Computed values

With DFT-PBEsol, we obtain for ordered CoGe<sub>0.25</sub>Si<sub>0.75</sub> [No. 4] (ε_[010] = +3.6%, uniaxial) a volume of 11.7 Å3/atom.
Calculations on EuSnO2Cl2 [P4mm] with DFT-PBE (remark: doubtful) yield a DOS within ~0.2 eV of E<sub>F</sub> of 0.519 states/eV per atom and a near-E<sub>F</sub> spin polarization of 66.72 %.